First-principles data

1. sodium magnesium antimonide (NaMgSb) (P4/nmm), -3.6% biaxial strain in the (001) plane, other dimensions held: SevenNet-l3i5 (machine-learned potential) energy relative to the unstrained cell 14.69 meV/atom, mean in-plane stress, positive in tension -2.565 GPa